Task: estimate the HSE06 ΔSCF on r²SCAN+rVV10 geometries result for an N atom (in C8H24N4Ta; bonded to 2 C and Ta; N-C 1.46 Å, N-Ta 1.99 Å) of the adsorbed product of the step Ta(NMe2)5 → Ta(NMe2)4* + NMe2* on pristine (-111) facet of m-HfO₂ (coverage 0.76 per nm²) (remark: not checked against measurements; the product may have lower forms).
Answer: N 1s core-level shift vs. N bonded to 2 C and Ta in gas-phase Ta(NMe2)5, averaged over 5 such atoms 0.91 eV

Q: What does DFT (r2SCAN) give for an O atom (bonded to 2 In and 2 Zn at 2.01 to 2.28 Å) in In-Zn-O in the amorphous phase (In:Zn at. ratio 2:1) (defect-free, quenched sample 6) (remark: such values missed their lab check; a learned potential made the glass)?
A: The oxygen-17 quadrupolar coupling C_Q is 1.86 MHz and the quadrupole asymmetry parameter η is 0.50.

Task: estimate the rev-vdW-DF2 result for the band of the bend of GeH bonded to three Si (mixed with the bend of SiH bonded to four Si; 2 modes per cell) at the reacting site before the step H* + H* → H2(g) (at an adatom and the nearest rest atom (Si-H and Ge-H)) on otherwise clean Si(111)-2×2 with adatoms (1.5 nm² cell).
Answer: intensity-weighted harmonic frequency ΣI_iω_i/ΣI_i 553 1/cm

Q: What does r²SCAN with HSE06 band edges give for gold on the aluminum site (Au_Al) in luzonite-type Ga₃AlAs₄ (an ordered alloy) (remark: not converged with the cell's size; spin-orbit coupling matters here, and is left out; less sure for a partly filled d or f shell; a lower state may be missing)?
A: The trap level Et − Ev (0/-) is 0.48 eV and the trap depth Ec − Et (0/-) is 1.19 eV.

Q: What does DFT (r2SCAN) give for the aluminum-fluorine pair (Al_Ti–F_O) in tetragonal STO (I4/mcm) (charge 0, on the O site with 2 Ti at 1.96 Å and 4 Sr at 2.76 Å)?
A: The Q_O (Bader, single atom at r = 4.8 Å from the defect centre) is -1.29 e and the Q_O (Bader, single atom at r = 5.0 Å from the defect centre) is -1.27 e.

Task: estimate the DFT-PBEsol result for a 4-atom Zn cluster on bare tetragonal W2N(001), of the β-Mo2N type (lowest flat-lying form) (remark: the surface is metastable, as it has a lower form).
Answer: shortest Zn-Zn distance in the cluster 2.86 Å, d_min to surface N 2.11 Å, cluster net charge from Bader analysis -0.22 e, μ_spin(cluster), Hirshfeld 0.0 Bohr magnetons and cluster–support adhesion energy, E_adh (gas-phase cluster fixed in the adsorbed geometry as reference, positive for binding) 7.52 eV

Task: estimate the DFT-PBEsol result for V_Nb-mediated In_Nb diffusion in body-centered cubic niobium (path: the lowest for long-range travel) (remark: a rival form or path lies close; this method missed its lab check).
Answer: lowest principal component of the activation elastic dipole tensor, transition state minus the orientation average of the ground state (positive if the crystal expands) -4.0 eV, second-largest eigenvalue of the migration dipole tensor P_sad − ⟨Pgs⟩, ground state averaged over its orientations, positive sign for dilation 2.0 eV and highest principal value of the activation elastic dipole tensor (saddle point minus orientation-averaged ground state, positive for expansion) 2.3 eV

Q: What does DFT-PBEsol give for Nb-doped Cu Σ5 (310)[001] symmetric tilt grain boundary (fcc) (one solute atom per 0.81 nm²) (remark: only its sign in r2SCAN was checked against measurements)?
A: The Rice-Wang strengthening energy per solute atom (positive = strengthening, negative = embrittling), solute left at its as-cleaved site is 1.72 eV.

Q: What does optB88-vdW//rev-vdW-DF2 give for the dissociation of adsorbed N₂O into adsorbed NO and N on Mo(110) with 2.3 preadsorbed Cp ligands per nm² (1.75 nm² cell) (remark: the same calculation in rev-vdW-DF2 missed its lab check on clean surfaces' barriers; the clean surface's cell may differ in width; the clean surface's value is doubtful)?
A: The ΔΔE_TS (covered − clean, each vs. gas phase) is -0.45 eV.

Task: estimate the DD-PBE0 on HSE06 geometries result for the arsenic-manganese pair (As_N–Mn_Ga) in wurtzite gallium nitride (P6₃mc) (charge +2, spin 1, about C3v symmetry, nucleus: Ga with 4 N at 1.93 to 1.95 Å, 5.82 Å from the atom with the most spin, mean of 6 alike) (remark: the isotropic part lacks core polarization).
Answer: isotropic hf interaction constant a of ⁶⁹Ga 1.85 MHz and axial hyperfine coupling constant b of ⁶⁹Ga (with A∥ = a + 2b) 0.12 MHz

Task: estimate the r²SCAN+rVV10 result for the band of the antisymmetric Hf-N stretch of NH2 bonded to Hf (mixed with the rock of NH2 bonded to Hf; one mode per cell) at the reacting site after the step N-Hf(NH2)(NEtMe)2* + NH3 → N-Hf(NH2)2(NEtMe)* + HNEtMe (earlier: Hf(NEtMe)4 binds at N-H and loses NEtMe as HNEtMe, then NH3 replaces the grafted group's NEtMe with NH2, releasing HNEtMe) on β-Si₃N₄(0001) with NH₂ and NH coverages of 6.0 and 6.0 nm⁻² (1.5 nm² cell) (remark: the product may have lower forms; less sure, as it couples to atoms that were held).
Answer: relative weight of the specified vibration in the band 71 %

Task: estimate the binary-encounter-Bethe (BEB) theory on Hartree-Fock orbitals with an ωB97M-V threshold result for gaseous GaHBr (name: bromohydridogallium) (remark: this method missed its lab check).
Answer: peak electron-impact total ionization cross section (TICS) 7.75 Å²

Task: estimate the r²SCAN+rVV10 on rescaled r²SCAN geometries result for sulfur trapped by the silicon vacancy in Mo₃Si (trimolybdenum silicide) (Pm-3n) (S next to 12 Mo) (remark: not checked against measurements).
Answer: binding energy Eb between the vacancy and the S interstitial (zero-point vibrations omitted, positive if binding is favourable) 7.06 eV and S–vacancy binding energy (relative to interstitial S, positive for attraction, with r2SCAN ZPE correction) 7.11 eV

Task: estimate the DFT (r2SCAN) result for Pt2Si (I4/mmm) (remark: not checked against measurements).
Answer: bulk ballistic conductance per unit area along [110] at 300 K 0.539 ×10¹⁵ S/m²

Q: What does hybrid DFT (HSE06) give for a Ga dangling bond with three N back-bonds plus an added H atom near the interface between SiO₂ and the polar faces of Al₀.₂₅Ga₀.₇₅N (0.6 Å into the Al0.25Ga0.75N from interface 1, the metal face, (0001), of Al0.25Ga0.75N against SiO2) (remark: one site in one model; a lower structure may be missing; not checked against measurements)?
A: The binding energy (bound if positive) versus interstitial H at a depth of 4.8 Å in Al₀.₂₅Ga₀.₇₅N, Fermi energy at mid-gap of Al₀.₂₅Ga₀.₇₅N is 0.62 eV and the Eb (positive = bound) vs. H_i at 4.8 Å depth in Al₀.₂₅Ga₀.₇₅N, EF = E_CBM of Al₀.₂₅Ga₀.₇₅N is 2.17 eV.

Task: estimate the harmonic transition-state theory on r²SCAN+rVV10//rev-vdW-DF2 result for the reaction ScCp2Cl* + H* → ScCpCl* + CpH* on Al/Sc-terminated Al3Sc(111) precovered with 10.3 H per nm² (2.03 nm² cell) (remark: the same calculation in rev-vdW-DF2 missed its lab check on clean surfaces' barriers; only an estimate, as no saddle converged; may be too fast, as any rise to the separated fragments isn't counted).
Answer: log10(kf/s⁻¹) at 200 °C, per site at unit coverages -3.5, log10(kf/s⁻¹) at 300 °C, per site at unit coverages -0.7 and log10(kf/s⁻¹) at 400 °C, per site at unit coverages 1.3

Task: estimate the RPBE result for diffusion of H on interstitial sites along the (101) twin boundary in NiSi of MnP type (remark: not checked against measurements; some host atoms leave their sites in the lowest form).
Answer: segregation energy relative to the same defect in bulk NiSi (negative = favourable) -0.68 eV

Task: estimate the DFT (r2SCAN) result for a Zn atom (bonded to 4 O; 3.23 Å from the defect) at an O vacancy holding one H (charge -1; as H on metal; the missing O was bonded to 1 In and 3 Zn; nearest metals Zn at 1.6 Å, Zn at 1.9 Å, In at 2.1 Å, Zn at 2.5 Å and Zn at 3.1 Å) in amorphous In-Zn oxide (In:Zn = 1:5) (remark: not checked against measurements; a learned potential made the glass; it may ionize in a larger cell; metals trap two of the electrons, and in HSE06 such forms are almost never as stable as charge +1; without the cell's charged background, about 0.2 eV higher per unit of positive charge; with the core hole its sign may differ).
Answer: ΔEB(Zn 1s, initial state) with respect to the pristine-film Zn average -0.22 eV and initial-state Zn 1s core-level binding energy shift relative to the same atom in the defect-free structure -0.14 eV

Q: What does HSE06 on r²SCAN geometries give for an O atom (bonded to 2 Ga and 1 Zn; 3.03 Å from the defect) at an O vacancy with one H 2.3 Å away (charge -1; as H on metal; the missing O was bonded to 2 In and 1 Ga; the metals nearest to the vacant site are Ga at 1.4 Å, In at 1.8 Å, In at 2.2 Å, Ga at 3.3 Å and Zn at 3.5 Å) in InGaZnO₄ (amorphous, quench rate = 3 K/ps) (remark: such values missed their lab check; a learned potential made the glass; metals trap two of the electrons, and in HSE06 such forms are almost never as stable as charge +1)?
A: The oxygen-17 quadrupolar coupling C_Q is 5.56 MHz.

Task: estimate the ωB97M-V//r²SCAN+rVV10 result for the etch reaction TiO2(s) + 4 CF3COOH(g) → Ti(CF3COO)4(g) + 2 H2O(g) of TiO₂ bulk phase (I41/amd) (remark: only r2SCAN+rVV10 has a lab check's verdict; the last uptake includes an O atom's return to its site).
Answer: overall reaction energy, normalized per atom removed 1.00 eV

Q: What does HSE06 on r²SCAN geometries give for an O atom (bonded to 5 Zn; 2.78 Å from the defect) at an O vacancy (charge 0; the missing O was bonded to 4 Zn; nearest metals Zn at 1.4 Å, Zn at 1.6 Å, Zn at 1.7 Å, Zn at 2.3 Å and Zn at 3.1 Å) in amorphous In-Zn oxide (In:Zn = 1:2) (remark: such values missed their lab check; a learned potential made the glass)?
A: The oxygen-17 quadrupolar coupling C_Q is -1.61 MHz.

Task: estimate the r²SCAN+rVV10 result for Cr/InAs(110) (single adatom, bare surface) (remark: this method missed its lab check on barriers; the adatom is metastable, as it's lower once it enters or rearranges the surface; it may sink or react before it hops; it lies within the top layers, so is no ordinary adatom; the saddle lies beneath the surface).
Answer: Ea for hopping along the second-fastest diffusion direction 0.634 eV

Q: What does rev-vdW-DF2 give for a bilayer of SnSSe (Se-Sn-S from the bottom) on PtSe2 in AbC BcA stacking (sites lettered from the bottom, anions in capitals, strained to a common lattice) (remark: not checked against measurements; sensitive to the choice of valence shells)?
A: The E_rel (reference: AbC AbC stacking) is -3.29 meV per unit cell and the interlayer separation measured between the facing planes of atoms is 2.898 Å.

Task: estimate the PBEsol (partly with r²SCAN force constants) + T-matrix and Boltzmann transport result for Ta on C's site in 4H-SiC (P63mc) (4H polytype, quasi-cubic (k) C site, charge +2, 1 unpaired electron, Ta relaxed off the site, no free-carrier scattering, 1e20 defects/cm³) (remark: the same calculation in r2SCAN missed its lab check on dopants that give free carriers; leaves out scattering by the defect's spin or reorientation; from a small supercell, whose images affect the defect strongly).
Answer: average phonon-defect scattering rate at 2 THz due to the mass difference only 5.0 ns⁻¹, average phonon-defect scattering rate at 3 THz due to the mass difference only 69 ns⁻¹, average phonon-defect scattering rate at 4 THz due to the mass difference only 760 ns⁻¹, average phonon-defect scattering rate at 6 THz due to the mass difference only 120 ns⁻¹, average phonon-defect scattering rate at 8 THz due to the mass difference only 60 ns⁻¹ and average phonon-defect scattering rate at 12 THz due to the mass difference only 86 ns⁻¹